According to r2SCAN meta-GGA, monoclinic Na<sub>3</sub>Ce<sub>2</sub>SmS<sub>6</sub> (C2/m) has a μ_Ce (excl. Sm 4f moments) of 0.99 μB.